Calculated properties

Within MACE-MPA-0 (machine-learned potential), TiSi2O6 (C222) ((001) in-plane biaxial strain of -1.5%) is found to have an E(ε) − E(0) of 2.336 meV atom⁻¹ and an average of the two in-plane principal stresses (tension taken as positive) of -1.560 GPa. Within PBE+D3(BJ), ordered Sn0.5Ge0.5O2 (I-4m2) (-1.2% axial strain in the [001] direction) is found to have an E(ε) − E(0) of 0.699 meV atom⁻¹ and a uniaxial tensile stress (negative in compression) of -1.540 GPa. Ti3Nb2C2N3 (Imm2) (-2.25% biaxial strain in the (001) plane) was studied in MACE-MPA-0 (machine-learned potential), where its E(ε) − E(0) equals 19.66 meV atom⁻¹ and its average of the two in-plane principal stresses (tension taken as positive) equals -14.08 GPa. Within PET-MAD-S 1.6 (machine-learned potential), ordered Ta0.5Nb0.5C (P-6m2) ((0001) in-plane biaxial strain of +1.5%) is found to have an E(ε) − E(0) of 7.865 meV atom⁻¹ and an average of the two in-plane principal stresses (tension taken as positive) of 7.149 GPa. ordered Cd0.5Zn0.5S (P-4m2) (uniaxial ε_[110] = +2%, ε⊥ = 0) was studied in PET-OMat-S (machine-learned potential), where its E(ε) − E(0) equals 2.284 meV atom⁻¹ and its uniaxial tensile stress (negative in compression) equals 1.558 GPa. Within DFT (PBE), Zn2GeSiN4 (P21) ((001) in-plane biaxial strain of -0.5%) is found to have an E(ε) − E(0) of 0.620 meV atom⁻¹ and an average of the two in-plane principal stresses (tension taken as positive) of -1.778 GPa. HfTeF2 (P4/mmm) ((001) in-plane biaxial strain of +2%) was studied in RPBE, where its E(ε) − E(0) equals 11.80 meV atom⁻¹ and its average of the two in-plane principal stresses (tension taken as positive) equals 3.522 GPa. Within PET-OMat-S (machine-learned potential), InGaO3 (R-3) (+1% uniaxial strain along [1-100], other dimensions held) is found to have an E(ε) − E(0) of 1.052 meV atom⁻¹ and a uniaxial tensile stress (negative in compression) of 2.875 GPa. Within BKS (force field), SiO2 (C2221) (+3% uniaxial strain along [001]) is found to have an E(ε) − E(0) of 3.106 meV atom⁻¹ and a uniaxial tensile stress (negative in compression) of 2.038 GPa. Within PET-OMat-S (machine-learned potential), HfSi2O6 (C222) (shear strain of +3% between the [001] and [100] directions) is found to have an E(ε) − E(0) of 0.436 meV atom⁻¹ and a shear stress σs of 0.473 GPa. Within AM05, GaInCu2Se4 (I-42m) (uniaxial ε_[001] = +2.25%, ε⊥ = 0) is found to have an E(ε) − E(0) of 2.853 meV atom⁻¹ and a uniaxial tensile stress (negative in compression) of 1.708 GPa. W3MoO12 (Pmm2) (-2.4% uniaxial strain along [010]) was studied in DFT (PBE), where its E(ε) − E(0) equals 5.641 meV atom⁻¹ and its uniaxial tensile stress (negative in compression) equals -5.087 GPa. Within DFT (PBE), SnSi2O6 (C222) (+3% axial strain in the [010] direction) is found to have an E(ε) − E(0) of 2.307 meV atom⁻¹ and a uniaxial tensile stress (negative in compression) of 1.534 GPa. Within GFN1-xTB (tight binding), ordered In0.5Ga0.5P (P3m1) (-1% axial strain in the [1-100] direction) is found to have an E(ε) − E(0) of 0.588 meV atom⁻¹ and a uniaxial tensile stress (negative in compression) of -0.813 GPa. NbTaC (P3m1) ((10-10) in-plane biaxial strain of +3%) was studied in PET-OMat-S (machine-learned potential), where its E(ε) − E(0) equals 31.03 meV atom⁻¹ and its average of the two in-plane principal stresses (tension taken as positive) equals 11.55 GPa. Ni2Y2SiTe (R3m) ((0001) in-plane biaxial strain of -3%, no out-of-plane cell relaxation) was studied in DFT-LDA, where its E(ε) − E(0) equals 29.30 meV atom⁻¹ and its average of the two in-plane principal stresses (tension taken as positive) equals -8.840 GPa. Within DFT (PBE), GeSiN2O (Cm) ((001) in-plane biaxial strain of -1.5%) is found to have an E(ε) − E(0) of 5.017 meV atom⁻¹ and an average of the two in-plane principal stresses (tension taken as positive) of -4.118 GPa. ordered Sn0.375Si0.625 (R3m) ((0001) in-plane biaxial strain of +0.8%) was studied in GFN1-xTB (tight binding), where its E(ε) − E(0) equals 1.046 meV atom⁻¹ and its average of the two in-plane principal stresses (tension taken as positive) equals 0.854 GPa. scandium aluminate (ScAlO3) (R3c) (-1.2% axial strain in the [0001] direction) was studied in RPBE, where its E(ε) − E(0) equals 0.983 meV atom⁻¹ and its uniaxial tensile stress (negative in compression) equals -2.569 GPa. GaScMgO4 (R3m) (-0.5% axial strain in the [0001] direction) was studied in DFT (PBEsol), where its E(ε) − E(0) equals 0.176 meV atom⁻¹ and its uniaxial tensile stress (negative in compression) equals -0.853 GPa. SnRuSr2O6 (C2/m) (shear strain of +4.5% between the [010] and [001] directions) was studied in SevenNet-l3i5 (machine-learned potential), where its E(ε) − E(0) equals 3.127 meV atom⁻¹ and its shear stress σs equals 1.748 GPa. NiO (Fm-3m) (+1.2% biaxial strain in the (001) plane) was studied in MACE-MPA-0 (machine-learned potential) (remark: not the ground state), where its E(ε) − E(0) equals 3.275 meV atom⁻¹ and its average of the two in-plane principal stresses (tension taken as positive) equals 4.483 GPa. Within PET-OMat-S (machine-learned potential), SnCs2Br3I3 (Fmm2) (shear strain of +4.5% between the [001] and [010] directions) is found to have an E(ε) − E(0) of 1.011 meV atom⁻¹ and a shear stress σs of 0.177 GPa. Within MEAM (force field), FeAl3 (Pm-3m) ((110) in-plane biaxial strain of -3.6%) is found to have an E(ε) − E(0) of 18.03 meV atom⁻¹ and an average of the two in-plane principal stresses (tension taken as positive) of -5.393 GPa.